{"formula": "TaC", "sg": "P63mc", "case": "on the lattice of TaN", "xc": "DFT (LDA)", "remark": "doubtful", "mean magnitude of the group velocity on the Fermi surface [10⁵ m/s]": 3.900}
{"formula": "NbWMo2", "sg": "Fm-3m", "case": "on the lattice of NbWCr2", "xc": "HISS", "remark": "doubtful", "mean magnitude of the group velocity on the Fermi surface [10⁵ m/s]": 9.860}
{"formula": "cubic Ga1 Sn3", "sg": "Pm-3m", "xc": "HISS", "remark": "doubtful", "mean magnitude of the group velocity on the Fermi surface [10⁵ m/s]": 9.673}
{"formula": "tetragonal CsO2", "sg": "I4/mmm", "case": "+2.4% biaxial strain in the (001) plane", "xc": "LAK", "mean magnitude of the group velocity on the Fermi surface [10⁵ m/s]": 0.925}